At the PBEsol on r2SCAN+rVV10 geometries level, perovskite-type SrZrO3 in which yttrium replaces 1 of the zirconium atoms and fluorine replaces 1 of the oxygen atoms in 8 formula units (lowest arrangement found, stress-free, space group P1, pseudocubic axes a ≤ b ≤ c) (remark: not checked against measurements) shows a mean Born effective charge Z*aa of Y of 3.68 e, a mean yttrium dynamical effective charge along the b axis of 4.51 e, an average dynamical effective charge of yttrium in the c direction of 4.59 e, a mean Born effective charge Z*aa of O of -2.65 e, a mean oxygen dynamical effective charge along the b axis of -2.78 e and an average dynamical effective charge of oxygen in the c direction of -2.78 e.